r2SCAN molecular dynamics run on clean Au(111), recoil ejection of Au from the surface, 4.587 eV of kinetic energy imparted along the outward normal to the outermost Au, bound to the surface by 9 Au–Au bonds, 0.87 nm² supercell at 0 K, one MD run finished: E_kin,⊥ of the Au atom at 252.41 fs = 0.52 eV, E_kin,⊥ of the Au atom at 330.41 fs = 0.33 eV